Calculated properties

At the PBEsol ΔSCF on r2SCAN+rVV10 geometries level, a surface Ge atom (bonded to 3 Ge, and to Mo of the adsorbate; 0.5 Å below the adsorbate-free surface's top heavy atom; one of 2 alike) beside reacted Mo(CO)6 (split into C5MoO5 (on Ge) and CO (on Ge)) on bare Ge(100) p(2×2) surface with tilted dimers (adsorbed at an areal density of 0.78/nm²) (remark: its lab check passed, but had no case like this; a 3p hole stands in for the 3d one; other products may be lower) shows an EB(Ge 3d5/2) (adsorbate-free surface E_vac = 0, calibrated to one experimental line) of 33.64 eV and a Ge 3d5/2 relative binding energy (substrate line set to zero) of -0.19 eV.